Computed values

With DFT (PBEsol), we obtain for a rutile-type TiO$_{2}$–SnO$_{2}$ superlattice with (100) interfaces (2 and 1 cation planes in turn, stress-free, space group Pnn2) (remark: not checked against measurements; the rutile cell can't hold a distortion that may lower it) an ω$_{min}$ of the optical phonons at Γ (36-atom cell, nonanalytic term excluded) of 75 cm-1 and a frequency of the hardest optical Γ mode in the 36-atom cell with no LO-TO correction of 788 cm-1. Calculations on anatase TiO$_{2}$:Si (1 Si_Ti per 8 f.u.) (stress-free, space group P-42m) with DFT (PBEsol) (remark: not checked against measurements) yield an ω$_{min}$ of the optical phonons at Γ (24-atom cell, nonanalytic term excluded) of 70 cm-1 and a frequency of the hardest optical Γ mode in the 24-atom cell with no LO-TO correction of 827 cm-1. With DFT (PBEsol), we obtain for (Al, H) co-doped anatase TiO$_{2}$ (1 Al_Ti + 1 H_i in 8 f.u.) (lowest arrangement found, stress-free, space group P1) (remark: not checked against measurements) an ω$_{min}$ of the optical phonons at Γ (25-atom cell, nonanalytic term excluded) of 77 cm-1 and a frequency of the hardest optical Γ mode in the 25-atom cell with no LO-TO correction of 3391 cm-1. Calculations on rutile-type TiO$_{2}$ with 2 substitutional Al on the Ti sublattice and 1 vacancy on the O sublattice per 16-formula-unit cell (lowest arrangement found, (110) film strained 50% of the way to the lattice of MoO2, space group Cm) with DFT (PBEsol) (remark: not checked against measurements; the rutile cell can't hold a distortion that may lower it; for one orientation of the dopants) yield an ω$_{min}$ of the optical phonons at Γ (47-atom cell, nonanalytic term excluded) of 59 cm-1 and a frequency of the hardest optical Γ mode in the 47-atom cell with no LO-TO correction of 885 cm-1. With DFT (PBEsol), we obtain for Al/Cl co-substituted anatase TiO$_{2}$ with 1 Al on the Ti sublattice and 1 Cl on the O sublattice per 8 f.u. (lowest arrangement found, stress-free, space group P1) (remark: not checked against measurements) an ω$_{min}$ of the optical phonons at Γ (24-atom cell, nonanalytic term excluded) of 72 cm-1 and a frequency of the hardest optical Γ mode in the 24-atom cell with no LO-TO correction of 863 cm-1. Calculations on (In, P) co-doped anatase TiO$_{2}$ (1 In_Ti + 1 P_Ti in 8 f.u.) (lowest arrangement found, stress-free, space group Cm) with DFT (PBEsol) (remark: not checked against measurements) yield an ω$_{min}$ of the optical phonons at Γ (24-atom cell, nonanalytic term excluded) of 44 cm-1 and a frequency of the hardest optical Γ mode in the 24-atom cell with no LO-TO correction of 889 cm-1. Calculations on anatase TiO2 with 1 Sr for Ti and 1 O vacancy in 16 formula units (lowest arrangement found, stress-free, space group Pm) with DFT (PBEsol) (remark: not checked against measurements) yield an ω$_{min}$ of the optical phonons at Γ (47-atom cell, nonanalytic term excluded) of 33 cm-1 and a frequency of the hardest optical Γ mode in the 47-atom cell with no LO-TO correction of 907 cm-1. Calculations on perovskite CaZrO3 ((001) film at +2% biaxial strain, space group P21/m) with DFT (PBEsol) (remark: not checked against measurements) yield an ω$_{min}$ of the optical phonons at Γ (20-atom cell, nonanalytic term excluded) of 58 cm-1 and a frequency of the hardest optical Γ mode in the 20-atom cell with no LO-TO correction of 744 cm-1. With DFT (PBEsol), we obtain for SrTiO$_{3}$ (perovskite, 8 f.u.) with 1 Y-for-Ti and 1 Nb-for-Ti substitutions (lowest arrangement found, stress-free, space group P1) (remark: not checked against measurements) an ω$_{min}$ of the optical phonons at Γ (40-atom cell, nonanalytic term excluded) of 66 cm-1 and a frequency of the hardest optical Γ mode in the 40-atom cell with no LO-TO correction of 822 cm-1. With DFT (PBEsol), we obtain for a rutile-type TiO$_{2}$–ZrO$_{2}$ superlattice with (110) interfaces (2 and 2 cation planes in turn, stress-free, space group P-1) (remark: not checked against measurements) an ω$_{min}$ of the optical phonons at Γ (48-atom cell, nonanalytic term excluded) of 57 cm-1 and a frequency of the hardest optical Γ mode in the 48-atom cell with no LO-TO correction of 798 cm-1. Calculations on rutile-type TiO$_{2}$ with 2 substitutional Al on the Ti sublattice and 1 vacancy on the O sublattice per 8-formula-unit cell (lowest arrangement found, (101) film at +1% biaxial strain, space group P1) with DFT (PBEsol) (remark: not checked against measurements) yield an ω$_{min}$ of the optical phonons at Γ (23-atom cell, nonanalytic term excluded) of 90 cm-1 and a frequency of the hardest optical Γ mode in the 23-atom cell with no LO-TO correction of 844 cm-1. Calculations on perovskite CaTiO$_{3}$ with 2 substitutional Y_Ti and 1 V_O in 8 formula units (lowest arrangement found, stress-free, space group P1) with DFT (PBEsol) (remark: not checked against measurements) yield an ω$_{min}$ of the optical phonons at Γ (39-atom cell, nonanalytic term excluded) of 71 cm-1 and a frequency of the hardest optical Γ mode in the 39-atom cell with no LO-TO correction of 784 cm-1. With DFT (PBEsol), we obtain for RP Sr$_{3}$Ti$_{2}$O$_{7}$ ((001) film at -3% biaxial strain, space group Ccce) (remark: not checked against measurements) an ω$_{min}$ of the optical phonons at Γ (24-atom cell, nonanalytic term excluded) of 91 cm-1 and a frequency of the hardest optical Γ mode in the 24-atom cell with no LO-TO correction of 863 cm-1. With DFT (PBEsol), we obtain for a (001) superlattice of rutile TiO2 and SnO2 (1 and 3 cation planes in turn, stress-free, space group Cmmm) (remark: not checked against measurements) an ω$_{min}$ of the optical phonons at Γ (24-atom cell, nonanalytic term excluded) of 89 cm-1 and a frequency of the hardest optical Γ mode in the 24-atom cell with no LO-TO correction of 744 cm-1. With DFT (PBEsol), we obtain for a rutile-type TiO$_{2}$–SnO$_{2}$ superlattice with (101) interfaces (1 and 1 cation planes in turn, stress-free, space group Pc) (remark: not checked against measurements) an ω$_{min}$ of the optical phonons at Γ (24-atom cell, nonanalytic term excluded) of 108 cm-1 and a frequency of the hardest optical Γ mode in the 24-atom cell with no LO-TO correction of 765 cm-1. With DFT (PBEsol), we obtain for the perovskite polymorph of SrHfO$_{3}$ ((110) film at 0% biaxial strain, space group P-1) (remark: not checked against measurements) an ω$_{min}$ of the optical phonons at Γ (20-atom cell, nonanalytic term excluded) of 84 cm-1 and a frequency of the hardest optical Γ mode in the 20-atom cell with no LO-TO correction of 810 cm-1. Calculations on a rock-salt MgO supercell with 1 of its 16 Mg atoms replaced by Be ((001) film clamped to the lattice of NbN, space group Cm) with DFT (PBEsol) (remark: not checked against measurements) yield an ω$_{min}$ of the optical phonons at Γ (32-atom cell, nonanalytic term excluded) of 154 cm-1 and a frequency of the hardest optical Γ mode in the 32-atom cell with no LO-TO correction of 713 cm-1. Calculations on (Gd, H) co-doped anatase TiO$_{2}$ (1 Gd_Ti + 1 H_i in 8 f.u.) (lowest arrangement found, stress-free, space group P1) with DFT (PBEsol) (remark: not checked against measurements) yield an ω$_{min}$ of the optical phonons at Γ (25-atom cell, nonanalytic term excluded) of 59 cm-1 and a frequency of the hardest optical Γ mode in the 25-atom cell with no LO-TO correction of 3355 cm-1. With DFT (PBEsol), we obtain for (La, Al) co-substituted perovskite SrTiO$_{3}$ (1 La on Sr sites and 1 Al on Ti sites per 8 formula units) (one quasi-random cell, stress-free, space group P1) (remark: not checked against measurements) an ω$_{min}$ of the optical phonons at Γ (40-atom cell, nonanalytic term excluded) of 38 cm-1 and a frequency of the hardest optical Γ mode in the 40-atom cell with no LO-TO correction of 816 cm-1. With DFT (PBEsol), we obtain for Ruddlesden-Popper Sr3Ti2O7 with 1 Zr for Ti in 2 formula units (stress-free, space group C2) (remark: not checked against measurements; its symmetry isn't settled; a negative frequency is imaginary) an ω$_{min}$ of the optical phonons at Γ (24-atom cell, nonanalytic term excluded) of -3 cm-1 and a frequency of the hardest optical Γ mode in the 24-atom cell with no LO-TO correction of 816 cm-1. Calculations on perovskite SrTiO$_{3}$ with 2 substitutional Al_Ti and 1 V_O in 8 formula units (lowest arrangement found, stress-free, space group Amm2) with DFT (PBEsol) (remark: not checked against measurements) yield an ω$_{min}$ of the optical phonons at Γ (39-atom cell, nonanalytic term excluded) of 24 cm-1 and a frequency of the hardest optical Γ mode in the 39-atom cell with no LO-TO correction of 898 cm-1. Calculations on perovskite CaTiO3 with 1 Mg for Ti and 2 Ta for Ti in 8 formula units (lowest arrangement found, stress-free, space group P1) with DFT (PBEsol) (remark: not checked against measurements) yield an ω$_{min}$ of the optical phonons at Γ (40-atom cell, nonanalytic term excluded) of 74 cm-1 and a frequency of the hardest optical Γ mode in the 40-atom cell with no LO-TO correction of 825 cm-1. Calculations on a rutile-type TiO$_{2}$–SiO$_{2}$ superlattice with (101) interfaces (2 and 2 cation planes in turn, stress-free, space group P21/c) with DFT (PBEsol) (remark: not checked against measurements) yield an ω$_{min}$ of the optical phonons at Γ (48-atom cell, nonanalytic term excluded) of 107 cm-1 and a frequency of the hardest optical Γ mode in the 48-atom cell with no LO-TO correction of 872 cm-1. Calculations on RP Sr$_{5}$Ti$_{4}$O$_{13}$ ((001) film at +3% biaxial strain, space group Cmc21) with DFT (PBEsol) (remark: not checked against measurements) yield an ω$_{min}$ of the optical phonons at Γ (44-atom cell, nonanalytic term excluded) of 58 cm-1 and a frequency of the hardest optical Γ mode in the 44-atom cell with no LO-TO correction of 796 cm-1.